First-principles data

CSi3 (R3m) / LAK / density of states within about 0.2 eV of the Fermi level 0.175 states/eV per atom / mean Fermi velocity 7.441 10⁵ m/s
Pt6FeMn (P4/mmm), under biaxial strain of +1.6% in the (100) plane, other dimensions fixed / PBE / density of states within about 0.2 eV of the Fermi level 0.815 states/eV per atom / spin polarisation near the Fermi level 3.46 % / largest spin moment on one atom 3.854 μB
GeZn3O4 (P4/mmm) / PBE / density of states within about 0.2 eV of the Fermi level 0.063 states/eV per atom
ZrTi3NbN5 (I4mm), -3% biaxial strain in the (001) plane / PBE / density of states within about 0.2 eV of the Fermi level 0.337 states/eV per atom / energy relative to the unstrained cell 39.89 meV/atom / mean in-plane stress, positive in tension -22.33 GPa
W2Si3C5 (R3m), -2% axial strain in the [0001] direction / PBEsol / density of states within about 0.2 eV of the Fermi level 0.283 states/eV per atom / energy relative to the unstrained cell 5.879 meV/atom / uniaxial stress, positive in tension -8.441 GPa
Pt7Cu (Fm-3m) / PBEsol / density of states within about 0.2 eV of the Fermi level 1.260 states/eV per atom / shear modulus (Hill average) 89.53 GPa / Young's modulus (Hill average) 242.3 GPa / elastic constant C11 365.0 GPa / elastic constant C12 230.3 GPa / elastic constant C44 108.3 GPa
RhBaSrO4 (I4mm), (001) biaxial strain, ε = -1.2% / PBE (remark: doubtful) / density of states within about 0.2 eV of the Fermi level 0.468 states/eV per atom / spin polarisation near the Fermi level -33.18 % / largest spin moment on one atom 0.546 μB
Sn4FeMn (I422) / r²SCAN / density of states within about 0.2 eV of the Fermi level 0.545 states/eV per atom / spin polarisation near the Fermi level -15.67 % / largest spin moment on one atom 3.380 μB
NbW (Cmmm) / PBE / density of states within about 0.2 eV of the Fermi level 0.660 states/eV per atom / mean Fermi velocity 7.140 10⁵ m/s
GeSc2Se2Te2 (R-3m) / rVV10 / density of states within about 0.2 eV of the Fermi level 0.808 states/eV per atom
SnIn2Ag4Sb (Pmm2), pressure: 4.5 GPa / PBE / density of states within about 0.2 eV of the Fermi level 0.385 states/eV per atom
TaSnS2 (P63/mmc) / PBEsol / density of states within about 0.2 eV of the Fermi level 0.330 states/eV per atom